First-principles data

Compound & Symmetry & Functional & Result \\
\hline
CaGa2O4 & Pna21 & DFT (r2SCAN) & elastic constant C$_{11}$ 176 GPa; elastic constant C$_{12}$ 61.5 GPa; elastic constant C$_{13}$ 78.4 GPa; elastic constant C$_{22}$ 121 GPa; elastic constant C$_{23}$ 37.3 GPa; elastic constant C$_{33}$ 168 GPa \\
tetragonal Pd$_4$Sb$_4$Ti$_3$ & I-42m, no. 121 & DFT (r2SCAN) & elastic constant C$_{11}$ 155 GPa; elastic constant C$_{12}$ 101 GPa; elastic constant C$_{13}$ 97.7 GPa; elastic constant C$_{33}$ 153 GPa; elastic constant C$_{44}$ 50.0 GPa; elastic constant C$_{66}$ 54.8 GPa \\